Calculated properties

According to PBEsol, GaB3As2Sb2 (space group P3m1) (+1.6% uniaxial strain along [0001], other dimensions held) has an average DOS within approximately ±0.2 eV of the Fermi level of 0.058 states/eV per atom, an E_strained − E_unstrained of 3.499 meV atom⁻¹ and an axial stress under uniaxial loading (tensile positive) of 3.866 GPa.
At the WC level, a sheet of NiO shows an average DOS within approximately ±0.2 eV of the Fermi level of 0.922 states/eV per atom, a spin polarization P close to the Fermi level of -55.26 % and a highest spin moment of any atom of 0.948 μ_B.
At the LDA level, trigonal TiS2 (titanium disulphide) (space group No. 164) ((0001) biaxial strain, ε = +1.5%) (remark: doubtful) shows an average DOS within approximately ±0.2 eV of the Fermi level of 0.195 states/eV per atom.
According to LDA, tetragonal FeNiHgPb (space group No. 99) has an average DOS within approximately ±0.2 eV of the Fermi level of 0.897 states/eV per atom, an average electron speed at the Fermi level of 2.690 10⁵ m/s, a spin polarization P close to the Fermi level of -59.96 % and a highest spin moment of any atom of 2.773 μ_B.